{"compound": "calcium magnesium palladium silicide (Ca4MgPdSi2)", "space_group": "No. 140", "method": "r²SCAN", "magnetization M [μB per atom]": 0.00}
{"compound": "Ag2SnTe2S", "space_group": "No. 36", "method": "r2SCAN+rVV10", "magnetization M [μB per atom]": 0.00}
{"compound": "Fe7OsPt8", "space_group": "I4/mmm", "method": "r²SCAN", "magnetization M [μB per atom]": 1.58}
{"compound": "barium yttrium germanide (BaYGe2)", "space_group": "No. 14", "method": "r²SCAN", "magnetization M [μB per atom]": 0.00}
{"compound": "Y3BO3N2", "space_group": "No. 160", "method": "r²SCAN", "magnetization M [μB per atom]": 0.00}
{"compound": "CrTiN", "space_group": "P4/nmm", "method": "r²SCAN", "magnetization M [μB per atom]": 0.00}
{"compound": "zirconium chromium germanide (ZrCrGe)", "space_group": "No. 62", "method": "r²SCAN", "magnetization M [μB per atom]": 0.00}
{"compound": "AlPON2", "space_group": "No. 15", "method": "r²SCAN", "magnetization M [μB per atom]": 0.00}
{"compound": "Co2Pt8Be7Ga3 intermetallic", "space_group": "No. 47", "method": "r²SCAN", "remark": "the magnetic order is undecided", "magnetization M [μB per atom]": 0.00}
{"compound": "AgGaSiO5", "space_group": "Pnnm", "method": "r²SCAN", "magnetization M [μB per atom]": 0.00}
{"compound": "cesium cobalt oxide (CsCoO2)", "space_group": "No. 43", "method": "r2SCAN+U", "magnetization M [μB per atom]": 0.00}
{"compound": "calcium tin sulfide (Ca2SnS4)", "space_group": "No. 63", "method": "r2SCAN+rVV10", "magnetization M [μB per atom]": 0.00}
{"compound": "zirconium nitride (Zr3N)", "space_group": "No. 182", "method": "r²SCAN", "magnetization M [μB per atom]": 0.00}
{"compound": "nickel iridium oxide (Ni3IrO5)", "space_group": "No. 63", "method": "r2SCAN+U", "remark": "the magnetic order is undecided", "magnetization M [μB per atom]": 0.00}
{"compound": "platinum tungsten selenide (PtWSe3)", "space_group": "No. 149", "method": "r2SCAN+rVV10", "magnetization M [μB per atom]": 0.00}
{"compound": "MgMoCo intermetallic", "space_group": "No. 216", "method": "r²SCAN", "magnetization M [μB per atom]": 0.00}